Computed values

With DFT-HSE06, we obtain for S substituting for O (4-fold site) in LuTaO4 (P2/c) (1 in 16) an a of 5.054 Å, a lattice parameter b of 5.862 Å, a lattice constant c of 5.314 Å, an average distance from the dopant site to its nearest neighbor of 2.384 Å and a ΔV_atom/V_atom of 5.481 %.